Computed values

With r2SCAN+rVV10, we obtain for InRbCsBr₃ in Cmmm, No. 65 an E(VB) − E(VB−1) of 1.75 eV.
With DFT-r2SCAN, we obtain for AgScMo2O8 in P-3m1 an E(VB) − E(VB−1) of 0.00 eV.
Calculations on MgCe₂Rb₂S₆ in C2/m, No. 12 with r2SCAN+rVV10 yield an E(VB) − E(VB−1) of 0.00 eV.
Calculations on β-bismuth triborate with DFT-r2SCAN yield an E(VB) − E(VB−1) of 0.00 eV.
Calculations on Si₂H₂S₃ in P4̄2₁c, No. 114 with r2SCAN+rVV10 yield an E(VB) − E(VB−1) of 0.00 eV.
With r2SCAN+rVV10, we obtain for Ta₂K₃AsSe₁₁ in Cc, No. 9 an E(VB) − E(VB−1) of 0.00 eV.
Calculations on SnAlAgSe₄ in I4̄, No. 82 with r2SCAN+rVV10 yield an E(VB) − E(VB−1) of 0.00 eV.
With DFT-r2SCAN, we obtain for AlSr₃HO₄ in I4/mcm, No. 140 an E(VB) − E(VB−1) of 0.00 eV.
Calculations on TiCe₂Ca₃As₆ in C2/m, No. 12 with DFT-r2SCAN yield an E(VB) − E(VB−1) of 0.00 eV.
With DFT-r2SCAN, we obtain for Na₂MoO₆Se in P2₁3, No. 198 an E(VB) − E(VB−1) of 0.00 eV.
Calculations on C₂₄H₃₂O₅ in P1, No. 1 with r2SCAN+rVV10 yield an E(VB) − E(VB−1) of 0.10 eV.
With DFT-r2SCAN, we obtain for VMgAgO₄ in I4̄, No. 82 an E(VB) − E(VB−1) of 0.27 eV.